Computed values

| compound | system | functional | remark | result |
|---|---|---|---|---|
| the reaction Mo(Cp)* → Mo* + (Cp)* on Mo(110) precovered with 10.7 O per nm² | 1.12 nm² cell | RPBE//rev-vdW-DF2 | the layer has a lower arrangement that the search missed; the saddle has no imaginary mode on a rigid slab; the layer rearranges into a higher form than its reference, and a lower one may exist; DFT didn't follow the whole path | activation barrier from the adsorbed reactant 3.49 eV |
| HCl* + * → Cl* + H* on Si-terminated tetragonal MoSi2(112), with * a surface site | - | rev-vdW-DF2 | this method missed its lab check | activation barrier from the adsorbed reactant 0.21 eV; energy of the transition state relative to the gas-phase reactant -0.06 eV |
| elementary step CH3C(C)CC(CH)CH2* + * → CH2C(C)CC(CH)CH2* + H* on Ru(10-15) | - | r2SCAN+rVV10//rev-vdW-DF2 | the same calculation in rev-vdW-DF2 missed its lab check | activation barrier from the adsorbed reactant 0.39 eV |
| reaction Rh(hfac)(CO)2* → Rh(hfac)(CO)* + CO* on Rh(111) | hfac: hexafluoroacetylacetonate | rev-vdW-DF2 | this method missed its lab check | activation barrier from the adsorbed reactant 0.40 eV; energy of the transition state relative to the gas-phase reactant -2.98 eV |
| reaction TiF* → Ti* + F* on Si/Ti-terminated C54-TiSi2(131) (axes a < b < c) | - | optB88-vdW//rev-vdW-DF2 | the same calculation in rev-vdW-DF2 missed its lab check | activation barrier from the adsorbed reactant 1.22 eV |
| the reaction SiHCH3* → SiCH3* + H* on Cu(111) | - | RPBE//rev-vdW-DF2 | - | activation barrier from the adsorbed reactant 0.21 eV |
| elementary step ZnF2* + * → ZnF* + F* on Ir(111) | - | r2SCAN+rVV10//rev-vdW-DF2 | the same calculation in rev-vdW-DF2 missed its lab check | activation barrier from the adsorbed reactant 0.23 eV; energy of the transition state relative to the gas-phase reactant -1.53 eV |
| the reaction CH3CH(CH2)CH3* → CH3C(CH2)CH3* + H* on Al-terminated Al3Ti(110) | - | rev-vdW-DF2 | this method missed its lab check | activation barrier from the adsorbed reactant 1.00 eV |
| elementary step CH3CH(CH3)NCCH3* + * → CH3C(CH3)NCCH3* + H* on θ-CuAl2(001) with Al termination | - | optB88-vdW//rev-vdW-DF2 | the same calculation in rev-vdW-DF2 missed its lab check | activation barrier from the adsorbed reactant 0.83 eV |
| *CH3C(CH2)N → *CH3C(CH)N + *H on Al3Ta(110) (Al-terminated) | - | optB88-vdW//rev-vdW-DF2 | the same calculation in rev-vdW-DF2 missed its lab check | activation barrier from the adsorbed reactant 1.40 eV |